HSE06 hybrid DFT run on an O vacancy with added N near the interface of amorphous Al2O3 on bixbyite In2O3(001), 1.2 Å into the amorphous Al2O3 from interface 1 (remark: one site in one model; a lower structure may be missing; the passivant doesn't stay bonded at the defect; includes a wider rearrangement of the stack; not checked against measurements) finished: binding energy with respect to free atomic nitrogen (positive if bound) for EF at the valence band edge of bixbyite-type In2O3 = 6.48 eV
r2SCAN meta-GGA run on V_O + N near the interface of amorphous Al2O3 on beta-Ga2O3(-201), 1.1 Å into the a-Al2O3 from interface 1 (remark: one site in one model; a lower structure may be missing; not checked against measurements) finished: E_bind of N (isolated-atom reference, positive = stable against loss of the atom), same charge +2 with and without the atom = 3.24 eV, binding energy (positive if bound) relative to a free N atom (Fermi level at mid-gap of β-Ga2O3) = 4.41 eV